First-principles data

We ran PBEsol ΔSCF on r2SCAN+rVV10 geometries on a surface Co atom (bonded to 9 Co, and to Ga of the adsorbate; level with the adsorbate-free surface's top heavy atom; one of 3 alike) beside the adsorbed product of the step GaMe3 → GaMe2* + Me* on uncovered (0001) face of cobalt (adsorption density 1.19 nm⁻²) (remark: its lab check passed, but had no case like this; the product may have lower forms; about the mean of a spin-split line) and found that its core-level Co 2p3/2 binding-energy shift (relative to the substrate's own line) is -0.12 eV. We ran PBEsol ΔSCF on r2SCAN+rVV10 geometries on a Co atom (in C5H5Co; bonded to 5 C, and to 4 Al of the surface) of the adsorbed product of the step CoCp2 → Co(C5H5)* + C5H5* on uncovered (111) face of aluminum (adsorption density 0.91 nm⁻²) (remark: not checked against measurements; the product may have lower forms; less sure for a transition metal in a compound) and found that its core-level Co 2p3/2 binding-energy shift (relative to Co bonded to 7 C in gaseous CoCp(CO)2, after adding the adsorbate-free surface's work function) is -3.80 eV. When a Co atom (bonded to 4 C, and to 2 Ir of the surface) of intact adsorbed dicobalt hexacarbonyl tert-butylacetylene on bare Ir(111) (coverage 0.63 per nm²) is calculated with RPBE ΔSCF on r2SCAN+rVV10 geometries (remark: not checked against measurements; partly dissociated, with a bond stretched by over 18%; at best metastable, as a reacted form is lower; less sure for a transition metal in a compound), the core-level Co 2p3/2 binding-energy shift (relative to Co bonded to 5 C and Co in gaseous CCTBA, after adding the adsorbate-free surface's work function) is -2.52 eV. We ran r2SCAN ΔSCF on r2SCAN+rVV10 geometries on a Co atom (bonded to H, 4 C and Co, and to Rh of the surface) of intact adsorbed dicobalt hexacarbonyl tert-butylacetylene on uncovered (111) face of rhodium (adsorption density 1.01 nm⁻²) (remark: not checked against measurements; partly dissociated, with a bond stretched by over 18%; at best metastable, as a reacted form is lower; less sure for a transition metal in a compound) and found that its core-level Co 2p3/2 binding-energy shift (relative to Co bonded to 5 C and Co in gaseous CCTBA, after adding the adsorbate-free surface's work function) is -2.95 eV, its initial-state part of the Co 2p3/2 shift (relative to Co bonded to 5 C and Co in gaseous CCTBA, after adding the adsorbate-free surface's work function) is -0.63 eV and its final-state (screening) part of the Co 2p3/2 shift (relative to Co bonded to 5 C and Co in gaseous CCTBA, after adding the adsorbate-free surface's work function) is -2.32 eV. We ran RPBE ΔSCF on r2SCAN+rVV10 geometries on a surface Co atom (bonded to 7 Si, and to Nb of the adsorbate; 0.6 Å below the adsorbate-free surface's top heavy atom; one of 3 alike) beside reacted NbCl5 (split into Cl3Nb (on Co and Si) and 2 × Cl (on Si)) on bare CoSi2(111), ending in a Si-Co-Si trilayer (coverage 0.91 per nm²) (remark: its lab check passed, but had no case like this; other products may be lower) and found that its core-level Co 2p3/2 binding-energy shift (relative to the substrate's own line) is -0.16 eV. We ran RPBE ΔSCF on r2SCAN+rVV10 geometries on a Co atom (in C6H5CoO; bonded to 6 C, and to 4 Cu of the surface) of the adsorbed product of the step CoCp(CO)2 → Co(C5H5)(CO)* + CO* on bare Cu(100) (coverage 0.99 per nm²) (remark: not checked against measurements; the product may have lower forms; less sure for a transition metal in a compound) and found that its core-level Co 2p3/2 binding-energy shift (relative to Co bonded to 7 C in gaseous CoCp(CO)2, after adding the adsorbate-free surface's work function) is -3.23 eV.